NiCoMo$_2$ (No. 47) by r2SCAN -> resistivity–mean free path product along the worst axis 11.3 ×10⁻¹⁶ Ω m²
PtSr$_2$Si$_2$ (No. 12) by r2SCAN -> resistivity–mean free path product along the worst axis 62.4 ×10⁻¹⁶ Ω m²
Ga$_2$NiLa$_8$ (No. 12) by r2SCAN -> resistivity–mean free path product along the worst axis 37.6 ×10⁻¹⁶ Ω m²
SrMg5Ir2 (Immm) by r2SCAN -> resistivity–mean free path product along the worst axis 21.7 ×10⁻¹⁶ Ω m²
Sr2YScSe4 (P2/m) by r2SCAN+rVV10 -> resistivity–mean free path product along the worst axis 26.8 ×10⁻¹⁶ Ω m²
PdFeSc$_2$ (No. 123) by r2SCAN -> resistivity–mean free path product along the worst axis 14.1 ×10⁻¹⁶ Ω m², transport spin polarisation 43 %
Y$_8$S$_{11}$ (No. 63) by r2SCAN -> resistivity–mean free path product along the worst axis 413 ×10⁻¹⁶ Ω m²
Ag$_2$Mg$_4$La (No. 65) by r2SCAN -> resistivity–mean free path product along the worst axis 15.7 ×10⁻¹⁶ Ω m²
AlRu$_2$Ge (No. 123) by r2SCAN -> resistivity–mean free path product along the worst axis 10.6 ×10⁻¹⁶ Ω m²
InNbTi$_2$ (No. 63) by r2SCAN -> resistivity–mean free path product along the worst axis 19.2 ×10⁻¹⁶ Ω m²
MgZn5Al (Pnma) by r2SCAN -> resistivity–mean free path product along the worst axis 20.0 ×10⁻¹⁶ Ω m²
Al$_5$Zn$_2$ (No. 15) by r2SCAN -> resistivity–mean free path product along the worst axis 7.87 ×10⁻¹⁶ Ω m²
Al$_{12}$Ca (No. 139) by r2SCAN -> resistivity–mean free path product along the worst axis 9.35 ×10⁻¹⁶ Ω m²
BaAuP (P63/mmc) by r2SCAN+rVV10 -> resistivity–mean free path product along the worst axis 305 ×10⁻¹⁶ Ω m²
Zn$_2$LaSb$_2$ (No. 63) by r2SCAN -> resistivity–mean free path product along the worst axis 242 ×10⁻¹⁶ Ω m²
CuIr$_2$Sc$_3$ (No. 123) by r2SCAN -> resistivity–mean free path product along the worst axis 15.8 ×10⁻¹⁶ Ω m²